An In atom (bonded to 5 O; 2.75 Å from the defect) at an O vacancy holding two H (charge +2; as one H on metal and a hydroxyl; the missing O was bonded to 1 Ga and 2 Zn; nearest metals Ga at 1.8 Å, Zn at 2.5 Å, Zn at 2.8 Å, In at 3.1 Å and Ga at 3.7 Å) in InGaZnO4 (amorphous, low density, 4.75 g/cm³) was studied in r2SCAN (remark: not checked against measurements; a learned potential made the glass; without the cell's charged background, about 0.2 eV higher per unit of positive charge; with the core hole its sign may differ), where its initial-state In 1s binding-energy shift (relative to its element's mean in the defect-free film) equals 0.64 eV and its initial-state In 1s binding-energy shift (relative to the same atom without the defect) equals 0.57 eV.